## tetragonal Ag2CdGeS4 [No. 121]
HSE12 results
calculated bandgap: 2.0 eV
expt.: Ag2CdGeS4 (orthorhombic, Pna2_1, Pna21): band gap 2.32 eV